{"compound": "CuAu-I ordered InGaAs2", "space_group": "P-4m2", "system": "S on As's site next to a vacancy of Ga, an ordered alloy", "method": "hybrid DFT (HSE06)", "remark": "S_As–v_Ga(0) may not be converged", "transition level above valence band (0/-1) [eV]": 0.05, "transition level below conduction band (0/-1) [eV]": 0.58}
{"compound": "tetragonal LaOF", "system": "H_i", "method": "DD-RSH-CAM", "transition level above valence band (+1/-1) [eV]": 4.74, "transition level below conduction band (+1/-1) [eV]": 3.31}
{"compound": "brownmillerite Sr2In2O5", "space_group": "Ima2, No. 46", "system": "H_i", "method": "DD-RSH-CAM", "transition level above valence band (+1/-1) [eV]": 3.29, "transition level below conduction band (+1/-1) [eV]": 0.27}
{"compound": "Zn3Mo2O9", "space_group": "P2_1/m, No. 11", "system": "Al_Zn, Wyckoff position 2a (0, 0, 0)", "method": "r²SCAN with HSE06 band edges", "remark": "further charges may be stable", "transition level above valence band (+1/0) [eV]": 3.15, "transition level below conduction band (+1/0) [eV]": 1.34}
{"compound": "LiMg4Os2H13", "space_group": "P63/mmc", "system": "Zn on Li's site", "method": "hybrid DFT (HSE06)", "transition level above valence band (+1/-1) [eV]": 3.52, "transition level below conduction band (+1/-1) [eV]": 1.07}
{"compound": "CsLiHgS2", "space_group": "Cmme, No. 67", "system": "La_Hg", "method": "r²SCAN+rVV10 with HSE06 band edges", "transition level above valence band (+1/-1) [eV]": 2.28, "transition level below conduction band (+1/-1) [eV]": 1.21}
{"compound": "La3BO3N2", "space_group": "Pnma, No. 62", "system": "O_N, 4c site (0.23, 0.25, 0.53)", "method": "r²SCAN with HSE06 band edges", "transition level above valence band (+1/0) [eV]": 2.13, "transition level below conduction band (+1/0) [eV]": 0.02}
{"compound": "BaZnO2", "space_group": "P3_121, No. 152", "system": "N_O", "method": "r²SCAN with HSE06 band edges", "transition level above valence band (0/-1) [eV]": 2.21, "transition level below conduction band (0/-1) [eV]": 1.73}
{"compound": "Sr2SiS4", "space_group": "P2_1/m, No. 11", "system": "Va_Si", "method": "r²SCAN with HSE06 band edges", "remark": "further charges may be stable; By its imaginary polar vibration the perfect crystal would distort at 0 K, and these numbers are for the undistorted form", "transition level above valence band (+2/0) [eV]": 1.39, "transition level below conduction band (+2/0) [eV]": 2.58, "transition level above valence band (0/-2) [eV]": 1.51, "transition level below conduction band (0/-2) [eV]": 2.46, "transition level above valence band (-2/-4) [eV]": 2.44, "transition level below conduction band (-2/-4) [eV]": 1.54}
{"compound": "copper zirconium telluride Cu₂ZrTe₃", "space_group": "C2/m, monoclinic", "system": "terbium on the copper site, 4i site at (0.05, 0, 0.15)", "method": "r²SCAN+rVV10 with HSE06 band edges", "remark": "further charges may be stable; 4f levels left out", "transition level above valence band (+2/+1) [eV]": 0.06, "transition level below conduction band (+2/+1) [eV]": 0.24, "transition level above valence band (+1/0) [eV]": 0.24, "transition level below conduction band (+1/0) [eV]": 0.06}
{"compound": "In2MoO6", "space_group": "P4_2/mnm, No. 136", "system": "H_i", "method": "r²SCAN with HSE06 band edges", "remark": "further charges may be stable; Its formation energy is below zero at every Fermi level, so either the crystal takes up this defect in bulk, or a competing phase that would limit it isn't listed", "transition level above valence band (+1/0) [eV]": 2.14, "transition level below conduction band (+1/0) [eV]": 0.18}
{"compound": "HfZrO4", "space_group": "Pc, No. 7", "system": "Mg_Hf-Ti_Hf pair, alloy with ordered site occupancy", "method": "hybrid DFT (HSE06)", "remark": "the host may rearrange around Mg_Hf–Ti_Hf(+2); the host may rearrange around Mg_Hf–Ti_Hf(+1)", "transition level above valence band (+2/+1) [eV]": 0.47, "transition level below conduction band (+2/+1) [eV]": 5.11}
{"compound": "MgO", "space_group": "Fm-3m", "system": "N on O's site next to N on O's site", "method": "hybrid DFT (HSE06)", "remark": "N_O–N_O(+4) may not be converged", "transition level above valence band (+4/+3) [eV]": 0.20, "transition level below conduction band (+4/+3) [eV]": 6.34}
{"compound": "A-La2O3", "system": "Mo_La", "method": "r²SCAN with HSE06 band edges", "transition level above valence band (-2/-3) [eV]": 5.16, "transition level below conduction band (-2/-3) [eV]": 0.13}
{"compound": "YOF", "space_group": "Pnma", "system": "interstitial Y", "method": "DD-RSH-CAM", "transition level above valence band (0/-1) [eV]": 7.68, "transition level below conduction band (0/-1) [eV]": 0.83}
{"compound": "Si2N2O", "space_group": "Cmc21", "system": "P on Si's site next to interstitial H", "method": "PBE0", "remark": "some electrons of P_Si–H_i(-4) may be the host's own; P_Si–H_i(-4) may not be converged; the host may rearrange around P_Si–H_i(-4)", "transition level above valence band (-2/-4) [eV]": 6.66}
{"compound": "La3BeAlS7", "space_group": "P6_3, No. 173", "system": "Be_Al", "method": "r²SCAN with HSE06 band edges", "transition level above valence band (+1/0) [eV]": 0.12, "transition level below conduction band (+1/0) [eV]": 2.89, "transition level above valence band (0/-1) [eV]": 0.25, "transition level below conduction band (0/-1) [eV]": 2.76}
{"compound": "Li5TlO4", "space_group": "P42/nmc", "system": "Li vacancy, site 4d at 0.25 0.25 0.15", "method": "hybrid DFT (HSE06)", "transition level above valence band (+2/+1) [eV]": 0.55, "transition level below conduction band (+2/+1) [eV]": 2.75, "transition level above valence band (+1/-1) [eV]": 0.82, "transition level below conduction band (+1/-1) [eV]": 2.48}
{"compound": "TeSe5", "space_group": "C2, No. 5", "system": "Va_Te", "method": "DD-RSH-CAM", "remark": "From another starting structure this defect rearranged the whole cell, so a lower form exists, its energies are upper limits, and its levels may be wrong", "transition level above valence band (+2/+1) [eV]": 0.12, "transition level below conduction band (+2/+1) [eV]": 1.23, "transition level above valence band (+1/0) [eV]": 0.44, "transition level below conduction band (+1/0) [eV]": 0.91, "transition level above valence band (0/-1) [eV]": 0.45, "transition level below conduction band (0/-1) [eV]": 0.89}
{"compound": "CdZnTe2", "space_group": "P3m1, No. 156", "system": "N_Te, 1b position, fractional coordinates 1/3, 2/3, 0.85", "method": "r²SCAN+rVV10 with HSE06 band edges", "transition level above valence band (0/-1) [eV]": 0.08, "transition level below conduction band (0/-1) [eV]": 1.61}
{"compound": "AgZn2GaO4", "space_group": "I-42m, No. 121", "system": "Zn_Ga", "method": "DD-RSH-CAM", "remark": "further charges may be stable", "transition level above valence band (0/-1) [eV]": 1.22, "transition level below conduction band (0/-1) [eV]": 1.50}
{"compound": "zincblende SiGe", "system": "As_Si-Va_Si pair, alloy with ordered site occupancy", "method": "DFT (r2SCAN)", "remark": "As_Si–v_Si(+1) can rearrange into a lower defect; at or just beyond a band edge in HSE06", "transition level above valence band (+2/+1) [eV]": -0.19}
{"compound": "Ag2(NO3)Br", "space_group": "Pnma, No. 62", "system": "Va_Ag, 4c site (0.26, 0.25, 0.97)", "method": "DD-RSH-CAM", "remark": "further charges may be stable; By its imaginary polar vibration the perfect crystal would distort at 0 K, and these numbers are for the undistorted form", "transition level above valence band (0/-1) [eV]": 1.00, "transition level below conduction band (0/-1) [eV]": 3.66}
{"compound": "Ag2CdSnSe2S2", "space_group": "Fmm2", "system": "Se vacancy", "method": "DD-RSH-CAM", "remark": "further charges may be stable", "transition level above valence band (+1/0) [eV]": 0.22, "transition level below conduction band (+1/0) [eV]": 0.99}